Simulation summary

DFT-r2SCAN predicts that hexagonal Cr₄₇SnC₄₈ [P6̄2m, #189] has an average volume per atom of 8.3 Å3/atom.
DFT-r2SCAN predicts that a hexagonal LiBaP(101̄1) slab [P6₃/mmc, #194] (remark: may be polar) has a surface energy of 0.86 J/m2.